Calculated properties

Task: estimate the a fit to the RPA's screening (on r2SCAN's bands) result for Al2MgO4 spinel.
Answer: reciprocal screening length 1.47 Å⁻¹

Task: estimate the a fit to the RPA's screening (on r2SCAN's bands) result for Al5CuSe8 (space group F-43m).
Answer: reciprocal screening length 1.24 Å⁻¹

Q: What does a fit to the RPA's screening (on r2SCAN's bands) give for Ca2Ge (space group Fm-3m)?
A: The reciprocal screening length is 1.13 Å⁻¹.

Task: estimate the a fit to the RPA's screening (on r2SCAN's bands) result for AgAl3As2Te2 (space group P-4m2).
Answer: reciprocal screening length 1.17 Å⁻¹

Task: estimate the a fit to the RPA's screening (on r2SCAN's bands) result for tetragonal MgO6Sr2W.
Answer: reciprocal screening length 1.45 Å⁻¹

Q: What does a fit to the RPA's screening (on r2SCAN's bands) give for Cu2CdSiSeS3 (space group Cm)?
A: The reciprocal screening length is 1.28 Å⁻¹.

Task: estimate the a fit to the RPA's screening (on r2SCAN's bands) result for AgHg2AlS4 (space group I-42m).
Answer: reciprocal screening length 1.23 Å⁻¹

Q: What does a fit to the RPA's screening (on r2SCAN's bands) give for Mg3SSe2 (space group P-3m1)?
A: The reciprocal screening length is 1.24 Å⁻¹.

Q: What does a fit to the RPA's screening (on r2SCAN's bands) give for alpha-B2O3 (space group P3121)?
A: The reciprocal screening length is 1.47 Å⁻¹.

Task: estimate the a fit to the RPA's screening (on r2SCAN's bands) result for Ag2SiS3 (space group Cc).
Answer: reciprocal screening length 1.31 Å⁻¹

Task: estimate the a fit to the RPA's screening (on r2SCAN's bands) result for GaLuO3 (space group P63cm).
Answer: reciprocal screening length 1.46 Å⁻¹

Task: estimate the a fit to the RPA's screening (on r2SCAN's bands) result for CdCN2 (space group R-3m).
Answer: reciprocal screening length 1.37 Å⁻¹

Q: What does a fit to the RPA's screening (on r2SCAN's bands) give for O6SSc2 (space group P212121)?
A: The reciprocal screening length is 1.49 Å⁻¹.